compound & space group & case & theory & remark & result \\
\hline
hexagonal tantalum(III) nitride & P-6m2 & WC-type, uniaxial compression along [10-10], other stress components relaxed & RPBE & - & true compressive stress at 12% compression 78.7 GPa; true compressive stress at 14% compression 90.5 GPa; true compressive stress at 16% compression 98.3 GPa; true compressive stress at 16.6% compression 99.2 GPa; true compressive stress at 18% compression 96.3 GPa \\
Ga2O3 & C2/m & β-gallia-type structure, axes b < c < a, β = 104°, in compression along [100], other stresses relaxed & RPBE & - & true compressive stress at 0.8% compression 1.01 GPa; true compressive stress at 2% compression 2.53 GPa; true compressive stress at 4% compression 5.08 GPa; true compressive stress at 6% compression 7.51 GPa; true compressive stress at 8% compression 9.52 GPa; true compressive stress at 10% compression 10.8 GPa \\
hexagonal trisilicon tetranitride & P6_3/m & β-Si3N4-type phase, compressive loading in the [2-1-10] direction, remaining stresses relaxed to zero & r²SCAN & - & true compressive stress at 0.8% compression 2.75 GPa; true compressive stress at 2% compression 6.77 GPa; true compressive stress at 4% compression 13.3 GPa; true compressive stress at 6% compression 19.3 GPa; true compressive stress at 8% compression 25.0 GPa; true compressive stress at 10% compression 30.1 GPa \\
cubic molybdenum & Im-3m & [110] compression with full transverse and shear relaxation & RPBE & - & true compressive stress at 11% compression 29.2 GPa; true compressive stress at 12% compression 29.4 GPa; true compressive stress at 13% compression 28.7 GPa; true compressive stress at 14% compression 25.6 GPa \\
cubic indium monophosphide & F-43m & [111] compression with full transverse and shear relaxation & PBEsol & - & true compressive stress at 12% compression 11.5 GPa; true compressive stress at 14% compression 12.9 GPa; true compressive stress at 16% compression 14.0 GPa; true compressive stress at 18% compression 15.1 GPa; true compressive stress at 20% compression 15.4 GPa; true compressive stress at 21.1% compression 15.4 GPa \\
cubic carbon & Fd-3m & [111] compression with full transverse and shear relaxation & RPBE & - & true compressive stress at 12% compression 188.0 GPa; true compressive stress at 14% compression 228.9 GPa; true compressive stress at 16% compression 272.3 GPa; true compressive stress at 18% compression 317.9 GPa; true compressive stress at 20% compression 365.1 GPa; true compressive stress at 22% compression 412.6 GPa \\
cubic ruthenium monoaluminide & Pm-3m & [100] compression with full transverse and shear relaxation & r²SCAN & past the first instability in r2SCAN & true compressive stress at 18% compression 83.5 GPa; true compressive stress at 19% compression 84.8 GPa \\
hexagonal cobalt metal & P6_3/mmc & [0001] compression with full transverse and shear relaxation & RPBE & - & true compressive stress at 0.8% compression 2.67 GPa; true compressive stress at 2% compression 7.02 GPa; true compressive stress at 4% compression 14.7 GPa; true compressive stress at 6% compression 23.0 GPa; true compressive stress at 8% compression 31.1 GPa; true compressive stress at 10% compression 38.1 GPa \\
hexagonal aluminium nitride & P6_3mc & WZ, [2-1-10] compression, other σ_ij = 0 & r²SCAN & - & true compressive stress at 12% compression 58.9 GPa; true compressive stress at 14% compression 72.8 GPa \\
trigonal silicon(IV) oxide & P3_121 & α-quartz, uniaxial compression along [2-1-10], all other stress components relaxed & RPBE & - & true compressive stress at 0.8% compression 0.69 GPa; true compressive stress at 2% compression 1.61 GPa; true compressive stress at 4% compression 3.25 GPa; true compressive stress at 6% compression 4.88 GPa; true compressive stress at 8% compression 6.63 GPa; true compressive stress at 10% compression 8.43 GPa \\
hexagonal carborundum & P6_3mc & 4H structure, compressive strain applied along [10-10], other strain components free to relax & r²SCAN & - & true compressive stress at 12% compression 63.3 GPa; true compressive stress at 14% compression 72.0 GPa; true compressive stress at 16% compression 76.7 GPa; true compressive stress at 16.6% compression 77.7 GPa; true compressive stress at 17.3% compression 77.8 GPa; true compressive stress at 18% compression 77.4 GPa \\
TiSi2 & Fddd & C54 structure, axes b < a < c, in compression along [001], other stresses relaxed & RPBE & past the first instability in r2SCAN & true compressive stress at 16% compression 75.6 GPa; true compressive stress at 17% compression 76.5 GPa; true compressive stress at 17.5% compression 75.0 GPa; true compressive stress at 18% compression 72.4 GPa \\
orthorhombic nickel monosilicide & Pnma & MnP-type, b < a < c, uniaxial compression along [010], all other stress components relaxed & RPBE & not well converged with the k-mesh, so an early peak may not be real & true compressive stress at 18% compression 9.54 GPa; true compressive stress at 20% compression 12.7 GPa; true compressive stress at 22% compression 17.3 GPa; true compressive stress at 24% compression 22.7 GPa; true compressive stress at 26% compression 29.1 GPa; true compressive stress at 27% compression 30.6 GPa \\
Rh & Fm-3m & in compression along [111], other stresses relaxed & PBEsol & - & true compressive stress at 0.8% compression 4.25 GPa; true compressive stress at 2% compression 11.0 GPa; true compressive stress at 4% compression 23.2 GPa; true compressive stress at 6% compression 36.4 GPa; true compressive stress at 8% compression 49.7 GPa; true compressive stress at 10% compression 62.5 GPa \\
cubic cobalt disilicide & Fm-3m & CaF2-type, [110] compression, all other stresses relaxed to zero & RPBE & past the first instability in r2SCAN & true compressive stress at 18% compression 17.7 GPa; true compressive stress at 19% compression 19.0 GPa; true compressive stress at 20% compression 18.3 GPa; true compressive stress at 20.5% compression 16.6 GPa; true compressive stress at 21% compression 14.8 GPa; true compressive stress at 22% compression 13.1 GPa \\
rhombohedral lithium metaniobate & R3c & LiNbO3-type, uniaxial compression along [2-1-10], other stress components relaxed & RPBE & - & true compressive stress at 0.8% compression 1.06 GPa; true compressive stress at 2% compression 2.70 GPa; true compressive stress at 4% compression 5.73 GPa; true compressive stress at 6% compression 8.74 GPa; true compressive stress at 8% compression 11.3 GPa; true compressive stress at 10% compression 13.0 GPa \\
Al & Fm-3m & in compression along [110], other stresses relaxed & RPBE & past the first instability in r2SCAN & true compressive stress at 14% compression 30.2 GPa; true compressive stress at 16% compression 39.2 GPa; true compressive stress at 18% compression 49.8 GPa; true compressive stress at 20% compression 62.2 GPa; true compressive stress at 22% compression 76.9 GPa; true compressive stress at 24% compression 92.8 GPa \\
cubic wolfram & Im-3m & [100] compression with full transverse and shear relaxation & PBEsol & - & true compressive stress at 0.8% compression 3.57 GPa; true compressive stress at 2% compression 9.11 GPa; true compressive stress at 4% compression 19.0 GPa; true compressive stress at 6% compression 29.6 GPa; true compressive stress at 8% compression 39.7 GPa; true compressive stress at 10% compression 47.0 GPa \\
hexagonal gallium mononitride & P6_3mc & WZ, [2-1-10] compression, other σ_ij = 0 & RPBE & - & true compressive stress at 0.8% compression 2.18 GPa; true compressive stress at 2% compression 5.58 GPa; true compressive stress at 4% compression 11.5 GPa; true compressive stress at 6% compression 18.0 GPa; true compressive stress at 8% compression 25.0 GPa; true compressive stress at 10% compression 32.7 GPa \\